PBEsol+D3(BJ) gives orthorhombic ordered Ga2S2Te0.75Se0.25 (space group Pmm2, no. 25) (remark: doubtful: it includes the strain energy of another functional's geometry) a formation energy of -0.7 eV per atom. GGA-PBEsol gives Ti4Ru2Fe4Ir2Zn3Ga (space group Fmm2) a formation energy of -0.4 eV per atom. GGA-PBEsol gives Nb4NiP (space group P4/mcc) a formation energy of -0.5 eV per atom. GGA-PBEsol predicts that orthorhombic Ta2Ni3Rh (space group Amm2, no. 38) has a formation energy of -0.4 eV per atom. r2SCAN+SOC predicts that SrPt2ZnGe (space group I-4m2) (remark: doubtful: it includes the strain energy of another functional's geometry) has a formation energy of -0.7 eV per atom. r2SCAN+SOC gives tetragonal HfTi2Si2 (space group P4/mbm, no. 127) a formation energy of -0.8 eV per atom. PET-MAD-S 1.6+D3(BJ) (machine-learned potential) gives MgCd2HgSeTe3 (space group P1) a formation energy of -0.6 eV per atom. r²SCAN gives majindeite (Mg2Mo3O8) (remark: doubtful: a label or description may not fit the structure that was computed) a formation energy of -2.4 eV per atom. HSE gives Sr4Cu4BiSb3 (space group Imm2) a formation energy of -0.8 eV per atom. N12 gives HfTi3Se8 (space group P-3m1) (remark: doubtful: it includes the strain energy of another functional's geometry) a formation energy of -1.1 eV per atom. MS2 gives orthorhombic ordered In0.75Ga0.25P0.5Sb0.5 (space group Amm2, no. 38) a formation energy of -0.1 eV per atom. LDA predicts that a sheet of Li2OsCl6 (space group R-3) (1 layer) (remark: doubtful: it includes the strain energy of another functional's geometry) has a formation energy of -1.2 eV per atom. OFR2 predicts that tetragonal Lu4HfN4 (space group I4/m, no. 87) (remark: doubtful: it includes the strain energy of another functional's geometry) has a formation energy of -1.8 eV per atom. BLYP gives SrMgPd2 (space group R-3m) (remark: doubtful: it includes the strain energy of another functional's geometry) a formation energy of -0.8 eV per atom. HSE predicts that TaVMo (space group Imma) (remark: doubtful: it includes the strain energy of another functional's geometry) has a formation energy of -0.2 eV per atom. HSE predicts that hexagonal TiNi2 (space group P6_3/mmc, no. 194) (remark: doubtful: it includes the strain energy of another functional's geometry) has a formation energy of -0.2 eV per atom. r²SCAN gives tetragonal Cs2NiCl5 (space group I4mm, no. 107) a formation energy of -1.6 eV per atom. GGA-PBEsol predicts that Sr2Ir2Sn (space group C2/c) has a formation energy of -0.5 eV per atom. mBEEF gives orthorhombic ScZr4In (space group Cmmm, no. 65) (remark: doubtful: it includes the strain energy of another functional's geometry) a formation energy of -0.2 eV per atom. MACE-MPA-0 (machine-learned potential) gives orthorhombic ZrNiSi2 (space group Cmcm, no. 63) a formation energy of -0.8 eV per atom. PET-OMat-S (machine-learned potential) gives tetragonal SrPdAgAs2 (space group P4/nmm, no. 129) a formation energy of -0.7 eV per atom. MACE-MPA-0 (machine-learned potential) predicts that orthorhombic Tl2Cu2GeTe4 (space group Fmm2, no. 42) has a formation energy of -0.2 eV per atom. SevenNet-0 (machine-learned potential) predicts that monoclinic CoTeI (space group P2_1/m, no. 11) (remark: doubtful: it includes the strain energy of another functional's geometry) has a formation energy of -0.2 eV per atom. r²SCAN predicts that cubic TiPdZnAl (space group F-43m, no. 216) has a formation energy of -0.5 eV per atom. LDA gives FePt2Zn (space group P4/mmm) (remark: doubtful: it includes the strain energy of another functional's geometry) a formation energy of -0.3 eV per atom. PET-OMat-S (machine-learned potential) gives tetragonal Hf4Fe (space group I4/m, no. 87) a formation energy of -0.1 eV per atom. PET-MAD-S 1.6 (machine-learned potential) predicts that rhombohedral Pb3CdS2Se2 (space group R-3m, no. 166) has a formation energy of -0.7 eV per atom. GGA-PBEsol predicts that monoclinic Cs4PdPtTe4 (space group C2/m, no. 12) has a formation energy of -0.8 eV per atom. GGA-PBEsol gives trigonal Sc2CuGa3 (space group P3m1, no. 156) a formation energy of -0.6 eV per atom. r²SCAN predicts that orthorhombic Ga5AlP5Sb (space group Pmm2, no. 25) has a formation energy of -0.5 eV per atom. BEEF-vdW gives hexagonal BaZnSi (space group P6_3/mmc, no. 194) (remark: doubtful: it includes the strain energy of another functional's geometry) a formation energy of -0.4 eV per atom. HSE predicts that cubic KVCl6 (space group F-43m, no. 216) has a formation energy of -1.3 eV per atom.